compound & symmetry & case & functional & remark & lattice thermal conductivity κ$_L$ at 300 K including only the force-constant perturbation of the defect [W/m-K] \\
\hline
3C-SiC & F-43m & Ge on C's site, charge +2, 2 unpaired electrons, no free-carrier scattering, 1e20 defects/cm³ & HSE06 (partly with r2SCAN force constants) + T-matrix and Boltzmann transport & the same calculation in r2SCAN missed its lab check on dopants that give free carriers; the defect's scattering is probably a little low; leaves out scattering by the defect's spin or reorientation; may not be converged in the phonon mesh; rough, as its electronic state depends on the k-points & 253 \\